Computed values

According to DFT (PBEsol), the (100) surface of ZrSnS4 (P21) (18.7 Å film) has an electron affinity χ of 5.9 eV.

According to hybrid DFT (HSE06), the (10-10) surface plane of hexagonal beryllium nitride (P63/mmc, hexagonal) (9.8 Å film) has an electron affinity χ of 1.8 eV.